DFT results

At the DFT (PBE) level, SnSiO₄ in P6₃mc, No. 186 shows a mean electron effective mass of 0.48 m_e.